DFT results

## LaCu3O4 [Pm-3n]
MACE-MPA-0 (machine-learned potential) results
wavenumber of the lowest-lying optical phonon at the Brillouin zone centre (negative if imaginary): 117.6 cm⁻¹